HISS predicts that interstitial F in amorphous Ga-Zn oxide (Ga:Zn = 1:5) (at a site where it rests at charge -1 as a fluoride ion, with F bonded to Ga at 1.99 Å, Zn at 2.13 Å, Zn at 2.19 Å, Fermi level at the conduction band minimum, against ½F2) (remark: a learned potential made the glass; not checked against measurements; one site in one model) has a formation energy at charge -1 of -3.81 eV. r²SCAN predicts that Cu migration by the interstitial mechanism in TaSi2 [P6222] (remark: not checked against measurements) has an activation energy for migration in the [100] direction of 1.64 eV, an Em (3D) of 1.90 eV and an E_sol of Cu at the highest saddle point (μ_Cu = E_bulk) of 4.18 eV. rev-vdW-DF2 predicts that Al(CH3CH(CH2)CH3)Cl adsorbed on Al/Ni-terminated NiAl(110) (remark: this method missed its lab check) has a formation energy relative to Al(s), CH₄(g), HCl(g) and H₂(g) of 0.02 eV. transition-state theory on ωB97M-V//PBE0-D3(BJ) gives the gas-phase reaction As(OiPr)3 + NH3 → As(NH2)(OiPr)2 + iPrOH (remark: not checked against measurements; the barrier from the reactants' complex may be much higher) a log10 of the effective first-order rate constant in s⁻¹ for 100 Pa of coreactant at 200 °C of -9.7, a log10 of the effective first-order rate constant in s⁻¹ for 100 Pa of coreactant at 300 °C of -7.7 and a log10 of the effective first-order rate constant in s⁻¹ for 100 Pa of coreactant at 400 °C of -6.2. harmonic transition-state theory on optB88-vdW//rev-vdW-DF2 gives the loss of one H atom from adsorbed CH₃CNCH₃ to the Ru(101̄1) surface, leaving CH₃NCCH₂* and H* (remark: the same calculation in rev-vdW-DF2 missed its lab check on barriers) a log10 k_fwd (s⁻¹) at 200 °C of 8.6, a log10 k_fwd (s⁻¹) at 300 °C of 9.3, a log10 k_fwd (s⁻¹) at 400 °C of 9.9 and a log10(k_rev/s⁻¹) at 300 °C, per site at unit coverages of 6.9. PBE0-D3(BJ) on r²SCAN+rVV10 geometries predicts that the reaction Si-C + H2O → Si-OH + H-C of one molecule with one Si-C bond in a-SiC:H with 42 at.% H (modeled as Si₄₀C₄₄H₆₀) (at one 1.9 Å bond picked as typical, with the attacked Si bonded to 4 C, and the leaving C to 2 H and 2 Si at angles of 106°, 108° and 109° to the bond) (remark: barely checked against measurements; the glass is a bond-switching model; probably about 0.2 eV too low, to judge by coupled cluster on molecules) has a TS energy (relative to the isolated molecule and bare glass) of 2.92 eV and an Ea (from the molecule's lowest state next to the bond) of 3.13 eV. r²SCAN+rVV10 predicts that a surface Hf atom (bonded to 6 O and H; 3.3 Å below the adsorbate-free surface's top heavy atom) beside intact adsorbed SiH3(NiPr2) on a-HfO₂ functionalized with OH at 6.7 groups/nm² (coverage 0.84 per nm²) (remark: one small patch, and a learned potential made the glass) has a Hf-O bond length (min) of 1.97 angstrom, a maximum bond distance r_max(Hf–O) of 2.24 angstrom and an interatomic distance between bonded Hf and H atoms of 2.35 angstrom. RPBE on rescaled r²SCAN geometries gives an extra H atom in amorphous W2N (mean over cells, without zero-point energy) (remark: not checked against measurements; for H in metallic glasses such barriers are mostly above the measured ones; a learned potential made the glass) an activation energy for permeation per atom relative to H₂ gas of 0.90 eV.